| compound | space group | system | functional | remark | workfunction [eV] |
|---|---|---|---|---|---|
| Pd4Au5 | I4/mmm | (100) surface, 4.3 Å film | LDA | doubtful | 5.19 |